Calculated properties

compound & case & functional & remark & result \\
\hline
bare CoSi2(111), ending in a Si-Co-Si trilayer & N atom (bonded to 2 C and Ti, and to Si of the surface; one of 3 alike) of intact adsorbed Ti(NMe2)4, coverage 0.91 per nm² & r2SCAN ΔSCF on r2SCAN+rVV10 geometries & its lab check passed, but had no case like this & N 1s core-level binding energy (CLBE, Fermi-level reference, aligned to one measured peak) 398.87 eV \\
β-Si3N4(0001) (6.0 NH2/nm², 6.0 NH/nm²) & surface N atom (bonded to 2 H and Si, and to Zn of the adsorbate; level with the adsorbate-free surface's top heavy atom) beside intact adsorbed ZnMe2, coverage 0.67 per nm² & HSE06 ΔSCF on r2SCAN+rVV10 geometries & its lab check passed, but had no case like this & N 1s core-level binding energy (CLBE, from the surface's pre-adsorption vacuum level, aligned to one measured peak) 402.49 eV; N 1s CLS relative to the substrate component 2.06 eV \\
bare a-InGaZnO4 surface & N atom (bonded to 2 C and Zr, and to Zn of the surface) of intact adsorbed Zr(NMe2)4, coverage 0.86 per nm² & PBEsol ΔSCF on r2SCAN+rVV10 geometries & its lab check passed, but had no case like this; one small patch, and a learned potential made the glass; partly dissociated, with a bond stretched by over 18% & N 1s core-level binding energy (CLBE, from the surface's pre-adsorption vacuum level, aligned to one measured peak) 404.45 eV \\
hydroxylated monoclinic ZrO2(-111), with 4.5 bridging OH per nm² & N atom (in C6H4N3; bonded to 2 N, and to Zr of the surface) of reacted benzotriazole (split into C6H4N3 (on Zr) and H (on O)), coverage 0.75 per nm² & r2SCAN ΔSCF on r2SCAN+rVV10 geometries & its lab check passed, but had no case like this; other products may be lower & N 1s core-level binding energy (CLBE, from the surface's pre-adsorption vacuum level, aligned to one measured peak) 405.02 eV \\
clean monoclinic HfO2(-111) slab & N atom (in H6NSi2; bonded to 2 Si, and to Hf of the surface) of reacted trisilylamine (split into SiH3 (on O) and H6NSi2 (on Hf)), coverage 0.76 per nm² & PBEsol ΔSCF on r2SCAN+rVV10 geometries & its lab check passed, but had no case like this; other products may be lower & N 1s core-level binding energy (CLBE, from the surface's pre-adsorption vacuum level, aligned to one measured peak) 402.08 eV \\
TiN(111) with a full NH adlayer extending the nitrogen sublattice & surface N atom (bonded to H and 3 Ti, and to Hf of the adsorbate; 0.1 Å above the adsorbate-free surface's top heavy atom; one of 2 alike) beside the adsorbed product of the step N-H* + HfCl4 → N-HfCl3* + HCl, coverage 1.08 per nm² & PBEsol ΔSCF on r2SCAN+rVV10 geometries & its lab check passed, but had no case like this; an idealized termination; the product may have lower forms & N 1s core-level binding energy (CLBE, Fermi-level reference, aligned to one measured peak) 397.16 eV; N 1s CLS relative to the substrate component -0.27 eV \\
Mo(110) (clean surface) & N atom (bonded to 2 C and Si, and to Mo of the surface) of intact adsorbed SiH3(NiPr2), coverage 0.89 per nm² & PBEsol ΔSCF on r2SCAN+rVV10 geometries & its lab check passed, but had no case like this; at best metastable, as a reacted form is lower & N 1s core-level binding energy (CLBE, Fermi-level reference, aligned to one measured peak) 398.79 eV \\
pristine AlN (10-10) facet & surface N atom (bonded to 3 Al, and to Si of the adsorbate; 0.2 Å above the adsorbate-free surface's top heavy atom) beside reacted SiHMe3 (split into C2H7Si (on Al and N) and CH3 (on Al)), coverage 1.08 per nm² & r2SCAN ΔSCF on r2SCAN+rVV10 geometries & its lab check passed, but had no case like this; other products may be lower & N 1s core-level binding energy (CLBE, from the surface's pre-adsorption vacuum level, aligned to one measured peak) 402.10 eV; N 1s CLS relative to the substrate component 0.99 eV; N 1s XPS shift due to initial-state effects, measured from the substrate's own peak 0.79 eV; final-state component of the N 1s CLS (referenced to the substrate line) 0.20 eV \\
Si(111), with one H on each top Si atom & N atom (in F2N; bonded to 2 F, and to Si of the surface) of reacted NF3 (split into F2N (on Si) and F (on Si)), coverage 0.87 per nm² & r2SCAN ΔSCF on r2SCAN+rVV10 geometries & other products may be lower; less sure, as electrons probably drifted into a level that the hole pulls down & N 1s core-level binding energy (CLBE, from the surface's pre-adsorption vacuum level, aligned to one measured peak) 406.50 eV \\
monoclinic ZrO2(010) sandwiched between TiN(001) electrodes with an excess of 5.5 O atoms/nm² & added N atom (bonded to 1 N at 1.37 Å, 2 Ti at 1.97 to 1.98 Å and 1 Zr at 2.31 Å; 0.7 Å outside the electrode's outer plane) at interstitial N (0.7 Å outside the electrode's outer plane) in a stack & r2SCAN ΔSCF & atoms' shifts narrowly missed their lab check; one small model of the interface; includes a wider rearrangement of the stack & N 1s core-electron binding energy (CEBE) from the Fermi level, with one-line calibration to experiment 397.32 eV; shift in the nitrogen 1s binding energy from its average in the interior of the electrode in the structure without the defect 0.14 eV \\
O-covered Ir(111) (0.25 ML, fcc sites, 2×2) & N atom (bonded to 2 C and Hf; one of 2 alike) of intact adsorbed Hf(NMe2)4, coverage 0.98 per nm² & RPBE ΔSCF on r2SCAN+rVV10 geometries & its lab check passed, but had no case like this & N 1s core-level binding energy (CLBE, Fermi-level reference, aligned to one measured peak) 397.48 eV \\
α-cristobalite SiO2(101) with 4.9 single silanols per nm² & N atom (in C6H18HfN3OZn; bonded to 2 C and Hf; one of 2 alike) of the adsorbed product of the step Zn-O-H* + Hf(NMe2)4 → Zn-O-Hf(NMe2)3* + HNMe2 (earlier: ZnMe2 binds at O-H and loses Me as CH4, then H2O replaces the grafted group's Me with OH, releasing CH4), coverage 0.61 per nm² & PBEsol ΔSCF on r2SCAN+rVV10 geometries & its lab check passed, but had no case like this; the product may have lower forms & N 1s core-level binding energy (CLBE, from the surface's pre-adsorption vacuum level, aligned to one measured peak) 403.79 eV \\
gaseous trimethyl(pyrrolidino)silane (SiMe3(NC4H8)) & N atom (bonded to 2 C and Si), isolated molecule & r2SCAN ΔSCF on r2SCAN+rVV10 geometries & - & N 1s BE (vs. E_vac, one-point calibration to experiment) 403.34 eV; EB(N 1s) − EB(N 1s of N bonded to 3 H in gas-phase NH3) -2.18 eV; initial-state contribution to the nitrogen 1s chemical shift from nitrogen with 3 bonded hydrogen neighbours in NH3 vapour -0.41 eV; final-state contribution to the N 1s core-level shift relative to N bonded to 3 H in gas-phase NH3 -1.77 eV \\
bare Ru(0001) & N atom (in C8H20N2Si; bonded to H, C and Si, and to Ru of the surface) of reacted SiH2(NHtBu)2 (split into C8H21N2Si (on Ru) and H (on Ru)), coverage 0.63 per nm² & PBEsol ΔSCF on r2SCAN+rVV10 geometries & its lab check passed, but had no case like this; other products may be lower & N 1s core-level binding energy (CLBE, Fermi-level reference, aligned to one measured peak) 398.58 eV \\
hydroxylated α-Al2O3(0001) termination with 15.3 μ-OH/nm² & N atom (in C9H17N2Zr; bonded to 2 C and Zr; one of 2 alike) of the adsorbed product of the step O-H* + ZrCp(NMe2)3 → O-Zr(C5H5)(NMe2)2* + HNMe2, coverage 0.73 per nm² & HSE06 ΔSCF on r2SCAN+rVV10 geometries & its lab check passed, but had no case like this; the product may have lower forms & N 1s core-level binding energy (CLBE, from the surface's pre-adsorption vacuum level, aligned to one measured peak) 401.22 eV \\
gaseous pentakis(dimethylamido)niobium (Nb(NMe2)5) & N atom (bonded to 2 C and Nb; N-C 1.45 Å, N-Nb 1.99 Å), isolated molecule & RPBE ΔSCF on r2SCAN+rVV10 geometries & its lab check passed, but lacked some of these elements & N 1s BE (vs. E_vac, one-point calibration to experiment) 403.05 eV; EB(N 1s) − EB(N 1s of N bonded to 3 H in gas-phase NH3) -2.47 eV \\